Calculated properties

According to r2SCAN+rVV10 shifted to the HSE06 gap, triclinic C13H13BrF3NO5 [P-1, triclinic] has a refractive index at long wavelengths of 1.66, an electronic permittivity of 2.74, a refractive index at 589 nm of 1.69, a birefringence at long wavelengths of 0.251, a birefringence at 589 nm of 0.290 and a Abbe number of 27.
At the r²SCAN level, Cs2RbAlH6 [Fm-3m] shows a field gradient Vzz (Cs) of 0.00 ×10²¹ V/m², a field gradient Vzz (Rb) of 0.00 ×10²¹ V/m², a field gradient Vzz (Al) of 0.00 ×10²¹ V/m², a field gradient Vzz (H) of 0.61 ×10²¹ V/m², a field gradient's asymmetry (H) of 0.00 and a quadrupole coupling size (H) of 0.042 MHz.